DFT results

[binary-encounter-Bethe (BEB) theory on Hartree-Fock orbitals with an ωB97M-V threshold] gaseous YF2, name: yttrium difluoride (remark: not checked against measurements; Hartree-Fock's electronic state may differ from DFT's): 8 eV total electron ionisation (EI) cross-section = 0.546 Å², 10 eV total electron ionisation (EI) cross-section = 1.18 Å², 12 eV total electron ionisation (EI) cross-section = 1.66 Å², 15 eV total electron ionisation (EI) cross-section = 2.13 Å², 20 eV total electron ionisation (EI) cross-section = 3.04 Å², 30 eV total electron ionisation (EI) cross-section = 4.43 Å²